Calculated properties

dissociative ionization of gas-phase MgHCl by electron impact to give MgCl⁺ + H + 2e⁻ by r2SCAN-D4//ωB97X-D3(BJ) (remark: not checked against measurements) → minimum energy thermochemically required for the reaction at 0 K 10.60 eV